First-principles data

Zr2SnPtS8 (C2/c) by DFT-PBE => bulk elastic modulus 34 GPa